Computed values

We ran r2SCAN on TbNiB4 [I4/mmm, #139] and found that its density is 7.20 g/cm³, its energy above competing phases is -33 meV/atom and its states at Fermi level is 0.28 per eV per atom.
We ran r2SCAN+rVV10 on TaReSi [P-62m, #189] and found that its density is 14.94 g/cm³, its energy above competing phases is 20 meV/atom, its cohesive energy is 7.59 eV/atom and its states at Fermi level is 0.72 per eV per atom.
When Nb2Se2S [P21/m, #11] is calculated with r2SCAN+rVV10, the density is 6.38 g/cm³, the energy above competing phases is 32 meV/atom, the cohesive energy is 5.50 eV/atom and the states at Fermi level is 0.36 per eV per atom.
When La2Zn12Al5 [R-3m, #166] is calculated with r2SCAN, the density is 6.22 g/cm³, the energy above competing phases is 38 meV/atom, the cohesive energy is 2.55 eV/atom and the states at Fermi level is 0.32 per eV per atom.
When Ru3Ir [Fm-3m, #225] is calculated with r2SCAN, the density is 14.11 g/cm³, the energy above competing phases is 582 meV/atom, the cohesive energy is 5.98 eV/atom and the states at Fermi level is 1.09 per eV per atom.
We ran r2SCAN on Ba8SrAu4RuO16 [Cm, #8] and found that its density is 7.39 g/cm³, its energy above competing phases is 173 meV/atom and its cohesive energy is 4.67 eV/atom.
When Bi8MnAl7(BO3)16 [C2, #5] is calculated with r2SCAN, the density is 4.47 g/cm³, the energy above competing phases is 37 meV/atom and the cohesive energy is 5.93 eV/atom.
When In16Ge15RuTe48 [P31m, #157] is calculated with r2SCAN+rVV10, the density is 5.98 g/cm³, the energy above competing phases is 29 meV/atom and the cohesive energy is 3.12 eV/atom.